DFT results

monoclinic InGaAlP$_3$ [Cm, no. 8], (100) biaxial strain, ε = -0.75% / GFN1-xTB (tight binding) / ΔE vs. the undeformed cell 1.126 meV/atom / mean biaxial stress (tension positive) -1.028 GPa
rhombohedral Cd$_5$STe$_4$ [R3m, no. 160], +0.8% uniaxial deformation along [11$\bar{2}$0] / PET-OMat-S (machine-learned potential) / ΔE vs. the undeformed cell 0.240 meV/atom / uniaxial stress (tension positive) 0.289 GPa
orthorhombic SiO$_2$ [P2$_1$2$_1$2$_1$, no. 19], (100) biaxial strain, ε = -1.5% / PET-OMAD-S (machine-learned potential) / ΔE vs. the undeformed cell 0.981 meV/atom / mean biaxial stress (tension positive) -0.772 GPa
SnGeSi4O12 [C2], -2.4% biaxial strain in the (001) plane / PBEsol / ΔE vs. the undeformed cell 4.026 meV/atom / mean biaxial stress (tension positive) -1.677 GPa
trigonal Ba$_2$TiVS$_6$ [P$\bar{3}$m1, no. 164], (0001) biaxial strain, ε = +0.75% / PBEsol / ΔE vs. the undeformed cell 0.695 meV/atom / mean biaxial stress (tension positive) 0.865 GPa
In6P5Sb [Cm], +0.5% uniaxial strain along [100] / PBEsol / ΔE vs. the undeformed cell 0.116 meV/atom / uniaxial stress (tension positive) 0.281 GPa
monoclinic Co$_2$Ni$_3$Cu$_2$ [Cm, no. 8], ε = +1.6% along [001], all other strain components zero / PET-OMat-S (machine-learned potential) / ΔE vs. the undeformed cell 2.215 meV/atom / uniaxial stress (tension positive) 3.953 GPa
trigonal MgZnO$_2$ [P3m1, no. 156], (0001) biaxial strain, ε = -1.5% / WC / ΔE vs. the undeformed cell 3.865 meV/atom / mean biaxial stress (tension positive) -3.130 GPa